Simulation summary

r2SCAN gives AlTiTaN4 in I2_12_12_1, orthorhombic a net magnetization of 0.00 Bohr magnetons per atom.

r2SCAN gives Mn3Al9Si in P6_3/mmc, hexagonal an atomic volume of 14.3 Å^3/atom.